Computed values

Calculations on the gas-phase reaction Zn(NH2)2 → Zn(NH2) + NH2 with a collision-limit estimate on ωB97M(2)//PBE0-D3(BJ) (remark: not checked against measurements) yield a log10 of an upper bound on the high-pressure rate constant in s⁻¹ (200 °C) of -22.1, a log10 of an upper bound on the high-pressure rate constant in s⁻¹ (300 °C) of -15.2 and a log10 of an upper bound on the high-pressure rate constant in s⁻¹ (400 °C) of -10.3.
Calculations on the gas-phase reaction GaH2Ph → GaH2 + Ph with a collision-limit estimate on CCSD(T)//PBE0-D3(BJ) (remark: not checked against measurements) yield a log10 of an upper bound on the high-pressure rate constant in s⁻¹ (200 °C) of -22.4, a log10 of an upper bound on the high-pressure rate constant in s⁻¹ (300 °C) of -15.3 and a log10 of an upper bound on the high-pressure rate constant in s⁻¹ (400 °C) of -10.3.
With a collision-limit estimate on ωB97M(2)//PBE0-D3(BJ), we obtain for the gas-phase reaction P(iBu)Cl2 → PCl2 + iBu (remark: not checked against measurements) a log10 of an upper bound on the high-pressure rate constant in s⁻¹ (200 °C) of -12.8, a log10 of an upper bound on the high-pressure rate constant in s⁻¹ (300 °C) of -7.0 and a log10 of an upper bound on the high-pressure rate constant in s⁻¹ (400 °C) of -3.0.
With a collision-limit estimate on r2SCAN-D4//PBE0-D3(BJ), we obtain for the gas-phase reaction PEt3 → PEt2 + Et (remark: not checked against measurements) a log10 of an upper bound on the high-pressure rate constant in s⁻¹ (200 °C) of -9.0, a log10 of an upper bound on the high-pressure rate constant in s⁻¹ (300 °C) of -3.9 and a log10 of an upper bound on the high-pressure rate constant in s⁻¹ (400 °C) of -0.3.
Calculations on the gas-phase reaction ZrH(NMe2)3 → ZrH(NMe2)2 + NMe2 with a collision-limit estimate on ωB97M(2)//PBE0-D3(BJ) (remark: not checked against measurements) yield a log10 of an upper bound on the high-pressure rate constant in s⁻¹ (200 °C) of -23.1, a log10 of an upper bound on the high-pressure rate constant in s⁻¹ (300 °C) of -15.6 and a log10 of an upper bound on the high-pressure rate constant in s⁻¹ (400 °C) of -10.4.
With a collision-limit estimate on PBE0-D3(BJ), we obtain for the gas-phase reaction Hf(iPr)(OMe)3 → Hf(OMe)3 + iPr (remark: not checked against measurements) a log10 of an upper bound on the high-pressure rate constant in s⁻¹ (200 °C) of -8.1, a log10 of an upper bound on the high-pressure rate constant in s⁻¹ (300 °C) of -3.0 and a log10 of an upper bound on the high-pressure rate constant in s⁻¹ (400 °C) of 0.6.
With a collision-limit estimate on CCSD(T)//PBE0-D3(BJ), we obtain for the gas-phase reaction TiCl3(OiPr) → TiCl2(OiPr) + Cl (remark: not checked against measurements) a log10 of an upper bound on the high-pressure rate constant in s⁻¹ (200 °C) of -25.7, a log10 of an upper bound on the high-pressure rate constant in s⁻¹ (300 °C) of -18.2 and a log10 of an upper bound on the high-pressure rate constant in s⁻¹ (400 °C) of -12.9.
Calculations on the gas-phase reaction Te(OMe)2 → Te(OMe) + OMe with a collision-limit estimate on ωB97M(2)//PBE0-D3(BJ) (remark: not checked against measurements) yield a log10 of an upper bound on the high-pressure rate constant in s⁻¹ (200 °C) of -7.7, a log10 of an upper bound on the high-pressure rate constant in s⁻¹ (300 °C) of -3.1 and a log10 of an upper bound on the high-pressure rate constant in s⁻¹ (400 °C) of 0.1.